Calculations on a C atom (in C6H19N3Sb; bonded to 3 H and N; C-N 1.45 Å; one of 4 alike) of reacted Sb(NMe2)3 (turned into C6H19N3Sb (with H from the slab, on O)) on SiO₂(101) (α-cristobalite, single SiOH: 4.9 nm⁻²) (surface concentration Γ = 0.61 nm⁻²) with PBEsol ΔSCF on r²SCAN+rVV10 geometries (remark: its lab check passed, but had no case like this; other products may be lower; less sure, as electrons probably drifted into a level that the hole pulls down) yield a binding energy E_b of the carbon 1s level with respect to the vacuum level of the surface without adsorbates (calibrated to one measured line) of 291.35 eV.